| crystal | symmetry | theory | mean electron effective mass [electron masses] |
|---|---|---|---|
| TiSiO4 | Cmmm | r²SCAN | 0.92 |
| Ba3Mn2O8 | R-3m | r2SCAN+rVV10 | 1.68 |